Simulation summary

Crystal & Space group & Method & Result \\
\hline
CrAlS$_{3}$ & Pnma & DFT (r2SCAN) & enthalpy of formation -1.2 eV/atom \\
Ti$_{8}$SrS$_{16}$ & P$\bar{3}$m1 & r²SCAN+rVV10 & DOS at E$_{F}$ 0.43 per eV per atom \\